When In3Al2AsSb4 in C2 is calculated with DFT-HSE06, the E_onset (α = 10 μm⁻¹) is 2.050 eV, the reflectance at 589 nm is 41.63 %, the n at 589 nm is 4.553, the extinction coefficient κ (λ = 589 nm) is 0.606, the n at 193 nm is 0.942 and the extinction coefficient κ (λ = 193 nm) is 2.378.

When tetragonal KAu₂P in I4̄2d (biaxial ε∥ = +1.5%, (001) plane) is calculated with TPSS (remark: doubtful), the volume per atom is 32 A^3/atom.

We ran r2SCAN+D3(BJ)-ATM on monoclinic In₄B₂N₄AsP in Cm and found that its theoretical energy gap is 0.0 eV.

We ran DFT-r2SCAN on trigonal SrRuTeO₆ in P3̄1c and found that its ΔEf is -1.8 eV atom⁻¹.

We ran DFT-r2SCAN on hexagonal Zr₆FeBi₂ in P6̄2m and found that its density of states within about 0.2 eV of the Fermi energy is 0.906 states/eV per atom.

We ran MACE-MPA-0 (machine-learned potential) on trigonal TaWMo₂C₄ in P3m1 (biaxial ε∥ = +1%, (0001) plane) and found that its E_strain is 4.269 meV per atom and its average of the two in-plane principal stresses (tension taken as positive) is 6.341 GPa.

We ran optPBE-vdW on tetragonal Fe₅Co₄Ni in P4/m (+1.5% [100]/[001] shear strain) and found that its theoretical energy gap is 0.0 eV.

When NaBaLaBr6 in P3 is calculated with MACE-MPA-0 (machine-learned potential), the Voigt–Reuss–Hill shear modulus is 12.67 GPa, the Young's modulus E in the Hill approximation is 33.00 GPa, the elastic constant C11 is 40.93 GPa, the elastic constant C12 is 17.82 GPa, the elastic constant C13 is 22.99 GPa and the elastic constant C33 is 42.39 GPa.

We ran DFT-r2SCAN on rhombohedral Ta₅Cr₂ in R3̄m (biaxial ε∥ = -1.5%, (0001) plane) and found that its unit-cell edge length a is 4.460 Å, its unit-cell parameter c is 19.41 Å, its mass density is 15.02 g/cm^3, its average distance from each atom to its closest neighbor is 2.658 Å, its shortest Ta–X distance (X in the first shell) is 2.627 Å and its d_max from Ta to its first coordination shell is 3.205 Å.

When PdNiSi2 in P4mm is calculated with DFT-r2SCAN, the volume per atom is 13 A^3/atom.

We ran DFT-r2SCAN on monoclinic ZrGeSi₂O₈ in Pm and found that its directionally averaged hole effective mass (harmonic mean) is 1.679 mₑ.

When triclinic Pb₄H₆Cl₁₀Si₄ in P1̄ (-1.2% uniaxial strain parallel to [100]) is calculated with DFT (LDA) (remark: doubtful), the directionally averaged hole effective mass (harmonic mean) is 4.635 mₑ.

We ran r2SCAN+D3(BJ) on monoclinic C₂H₉N₄O₄As in Cc (at a pressure of 1.5 GPa) and found that its unit-cell edge length a is 6.591 Å, its mass density is 2.245 g/cm^3, its average distance from each atom to its closest neighbor is 1.160 Å, its shortest N–X distance (X in the first shell) is 1.012 Å and its d_max from N to its first coordination shell is 1.037 Å.

When cubic Na₃TeF in Pm3̄m (biaxial ε∥ = +1.5%, (001) plane) is calculated with DFT (LDA), the volume per atom is 20 A^3/atom.

When rhombohedral Ag₃Ru₄ in R3̄m is calculated with vdW-DF2, the density of states within about 0.2 eV of the Fermi energy is 1.133 states/eV per atom.

We ran optB88-vdW on tetragonal CClN in I4mm (remark: doubtful) and found that its average electron effective mass is 1.28 mₑ.